PET-OMat-S (machine-learned potential) run on HfCrC in P3m1 finished: elastic constant C44 = 40.81 GPa, Poisson's ratio (Hill average) = 0.317, longitudinal speed of sound in a polycrystal = 4.815 km/s, transverse speed of sound in a polycrystal = 2.492 km/s, elastic Debye temperature = 353.4 K
MACE-MPA-0 (machine-learned potential) run on NiAuPb4 in I422 finished: elastic constant C44 = 11.98 GPa
optB88-vdW run on L12 MnNi3 in Pm-3m finished: elastic constant C44 = 138.8 GPa, largest spin moment on one atom = 3.169 μB [experiment: ordered moment 3.2 μB (for Mn, ordered alloy)]
EAM (force field) run on α-elemental magnesium, hexagonal close-packed starting structure finished: elastic constant C44 = 12.78 GPa, energy relative to the P63/mmc structure = -6.15 meV/atom, Poisson's ratio (Hill average) = 0.285, longitudinal speed of sound in a polycrystal = 5.877 km/s, transverse speed of sound in a polycrystal = 3.223 km/s, elastic Debye temperature = 377.4 K [experiment: C44 16.4 GPa (hcp, single crystal, 300 K), Poisson's ratio 0.29 (>99% pure), longitudinal speed of sound 5.78 km/s (hcp), transverse speed of sound 3.1 km/s (293 K), Debye temperature 400 K (low-temperature value)]
SevenNet-0 (machine-learned potential) run on MgZnSe2 in P3m1 finished: elastic constant C44 = 16.93 GPa
DFT (PBE) run on LaYOsMg in F-43m finished: elastic constant C44 = 15.64 GPa, Poisson's ratio (Hill average) = 0.387, longitudinal speed of sound in a polycrystal = 3.596 km/s, transverse speed of sound in a polycrystal = 1.545 km/s, elastic Debye temperature = 179.7 K
PET-OMat-S (machine-learned potential) run on platinum dialuminide in I4/mmm finished: elastic constant C44 = 75.01 GPa, Poisson's ratio (Hill average) = 0.350
PET-MAD-S 1.6 (machine-learned potential) run on In5PAs4 in R3m finished: elastic constant C44 = 21.57 GPa, Poisson's ratio (Hill average) = 0.311, Vickers hardness (empirical estimate) = 3.729 GPa, longitudinal speed of sound in a polycrystal = 4.089 km/s, transverse speed of sound in a polycrystal = 2.139 km/s, elastic Debye temperature = 235.1 K
PET-OMat-S (machine-learned potential) run on LaMn4In8 in I4/mmm finished: elastic constant C44 = 46.53 GPa, Poisson's ratio (Hill average) = 0.372, longitudinal speed of sound in a polycrystal = 5.176 km/s, transverse speed of sound in a polycrystal = 2.335 km/s, elastic Debye temperature = 292.3 K
PET-OMat-S (machine-learned potential) run on NaCuS in P4/nmm, at the lattice parameters of NaCuSe finished: elastic constant C44 = 21.17 GPa, Poisson's ratio (Hill average) = 0.221, longitudinal speed of sound in a polycrystal = 3.231 km/s, transverse speed of sound in a polycrystal = 1.933 km/s, elastic Debye temperature = 238.0 K
PET-OMat-S+D3(BJ) (machine-learned potential) run on Sn2PtS6 in P-3m1 finished: elastic constant C44 = 14.06 GPa, Poisson's ratio (Hill average) = 0.239
PET-OMat-S (machine-learned potential) run on Zn5HgS6 in P3m1 finished: elastic constant C44 = 28.52 GPa, Poisson's ratio (Hill average) = 0.295, longitudinal speed of sound in a polycrystal = 4.752 km/s, transverse speed of sound in a polycrystal = 2.561 km/s, elastic Debye temperature = 307.4 K